Calculated properties

BGaSb₂ (R3m) was studied in r²SCAN, where its min. optical phonon freq. at Γ (imag. as negative) equals 61.14 cm-1.